Computed values

According to r2SCAN+SOC, holes in orthorhombic TiAsTe (Immm) (remark: The undoped crystal's own electrons and holes change the coefficient by 10 μV/K or more up to 10²¹ per cm³ at 300 K, up to 10²¹ at 600 K and up to 10²¹ at 900 K, and the second set's often at heavier doping and lower temperature too. Those values, of which some even have their sign reversed, hang on the overlap, and on giving electrons and holes the same relaxation time. r2SCAN can close a real gap. HSE06 gives these bands no gap) has a maximum power factor per unit relaxation time (PF/τ) at room temperature of 1.1 ×10¹⁰ W/(m K² s), a maximum power factor per unit relaxation time (PF/τ) at 600 K of 5.8 ×10¹⁰ W/(m K² s) and a maximum power factor per unit relaxation time (PF/τ) at 900 K of 7.4 ×10¹⁰ W/(m K² s).